At the RPBE level, Ni diffusion within the Σ5 symmetric tilt grain boundary with (310) boundary plane and [001] tilt axis in fcc Ag (remark: the same calculation in r2SCAN missed its lab check) shows a migration barrier of the pair of substitutional Ni and a vacancy on Ag sites (along [001]) of 0.55 eV, a migration barrier of the pair of substitutional Ni and a vacancy on Ag sites (along [1-30]) of 0.59 eV, a migration barrier of the Ni interstitial or interstitialcy (along [001]) of 0.60 eV and a migration barrier of the Ni interstitial or interstitialcy (along [1-30]) of 0.90 eV.